Simulation summary

bixbyite In2O3 (space group Ia-3), vacancy of In next to a vacancy of O, charge -1, on the In site with 6 O at 2.13 to 2.23 Å / DFT (r2SCAN) (remark: such values missed their lab check, which had only other elements) / initial-state In 3d binding-energy shift from the perfect crystal (one atom 2.8 Å from the defect's centre): -0.05 eV / initial-state In 3d binding-energy shift from the perfect crystal (one atom 3.1 Å from the defect's centre): 0.42 eV / initial-state In 3d binding-energy shift from the perfect crystal (one atom 3.2 Å from the defect's centre): 0.33 eV / initial-state In 3d binding-energy shift from the perfect crystal (one atom 3.5 Å from the defect's centre): -0.61 eV / initial-state In 3d binding-energy shift from the perfect crystal (one atom 3.6 Å from the defect's centre): -0.62 eV / initial-state In 3d binding-energy shift from the perfect crystal (one atom 4.0 Å from the defect's centre): -0.72 eV
gas-phase ion-pair formation e⁻ + W(C2Me2)(CO)4 → W(CO)4⁻ + MeC≡CMe⁺ + e⁻, C2Me2: 2-butyne / r²SCAN-D4//ωB97X-D3(BJ) (remark: not checked against measurements) / thermochemical threshold energy at 0 K: 9.30 eV
W(110) + 8.0 F nm⁻² (terrace), etch step *WF5 + *F → WF6(g) (the W is an adatom, and takes F from the terrace), periodic surface cell, 1.13 nm² in area / r²SCAN+rVV10 (remark: not checked against measurements) / reaction energy (to the separated products): 3.55 eV / reaction energy (to the adsorbed products, before desorption): 1.53 eV / desorption energy of the gaseous product: 2.03 eV
gas-phase reaction In(OtBu)3 + NH3 → In(NH2)(OtBu)2 + tBuOH / ωB97M-V//PBE0-D3(BJ) (remark: not checked against measurements; the saddle lies below the separated products; the reactants first form a complex; the barrier from the reactants' complex may be much higher) / activation enthalpy at 298 K (one step, from separated reactants): -38.7 kJ/mol / Gibbs energy of activation at 298 K and 1 bar (one step, from separated reactants): 6 kJ/mol / Gibbs energy of activation at 500 K and 1 bar (one step, from separated reactants): 36 kJ/mol / Gibbs energy of activation at 700 K and 1 bar (one step, from separated reactants): 66 kJ/mol
Ni(CH2CHCH2)Cp adsorbed on Al/Ni-terminated NiAl(110) precovered with 12.8 Al per nm², slab area 0.94 × 10⁻¹⁴ cm² per cell / rev-vdW-DF2 (remark: this method missed its lab check on clean surfaces; it binds differently on the clean surface) / change in adsorption energy from the clean surface (positive if weaker): -0.17 eV
amorphous phase of In-Ga-Zn-O with 1:1:4 cation stoichiometry, Zn atom (bonded to 3 O and 1 H; to 4 O without the defect; 1.74 Å from the defect) at an O vacancy holding one H (charge -1; as H on metal; the missing O was bonded to 1 Ga and 2 Zn; nearest metals Ga at 1.9 Å, Zn at 2.0 Å, Zn at 2.5 Å, Zn at 3.5 Å and Zn at 3.6 Å) / DFT (r2SCAN) (remark: such values missed their lab check; a learned potential made the glass; metals trap two of the electrons, and in HSE06 such forms are almost never as stable as charge +1; includes a lasting rearrangement of the glass) / quadrupole coupling C_Q of ⁶⁷Zn: 16.2 MHz / field-gradient asymmetry η: 0.69
amorphous In-Ga-Zn oxide (In:Ga:Zn = 1:3:6), Zn atom (bonded to 4 O; 3.98 Å from the defect) at interstitial H (charge -1; as H on metal; nearest metals Ga at 1.6 Å, Zn at 1.9 Å, Ga at 2.5 Å, Zn at 3.2 Å and Zn at 3.5 Å) / DFT (r2SCAN) (remark: such values missed their lab check; a learned potential made the glass; usually not the lowest form at this charge; the sign means little, as η is near 1) / quadrupole coupling C_Q of ⁶⁷Zn: 13.8 MHz / field-gradient asymmetry η: 0.92
clean TiN(100) surface, reaction Mo(PhEt)2 → C16H19Mo* + H* (by C-H scission, on the surface's metal atoms; Mo(PhEt)2 = bis(ethylbenzene)molybdenum) at a full inhibitor layer of aniline (bound by aniline → C6H6N* + ½ H2; 4.5 per nm²), less one molecule per cell,, 1.78 nm² of surface per supercell / r²SCAN+rVV10 (remark: not checked against measurements; a structure isn't fully relaxed; other bonds change too) / transition-state energy (relative to the separated reactants): 0.93 eV / shift of the transition-state energy by the inhibitor (inhibited less uninhibited surface, each at its best site): 1.00 eV / reaction energy (from the separated reactants to the adsorbed products): 0.75 eV